Computed values

rhombohedral Mg3Ga2S6 in R3 was studied in G0W0 from r2SCAN (with r2SCAN's spin-orbit coupling added), where its computed lowest direct G₀W₀ quasiparticle gap including SOC equals 3.97 eV and its smallest vertical gap minus band gap by single-shot GW including spin-orbit effects equals 0.00 eV. tetragonal Ga4SnSb2Se in I-42m was studied in G0W0 from r2SCAN (with r2SCAN's spin-orbit coupling added), where its computed lowest direct G₀W₀ quasiparticle gap including SOC equals 0.49 eV and its smallest vertical gap minus band gap by single-shot GW including spin-orbit effects equals 0.00 eV. Cs2Li2HfSe4 in C222 was studied in G0W0 from r2SCAN (with r2SCAN's spin-orbit coupling added), where its computed lowest direct G₀W₀ quasiparticle gap including SOC equals 4.69 eV and its smallest vertical gap minus band gap by single-shot GW including spin-orbit effects equals 0.32 eV. orthorhombic Cs2Te in Pnma was studied in G0W0 from r2SCAN (with r2SCAN's spin-orbit coupling added), where its computed lowest direct G₀W₀ quasiparticle gap including SOC equals 3.41 eV and its smallest vertical gap minus band gap by single-shot GW including spin-orbit effects equals 0.00 eV.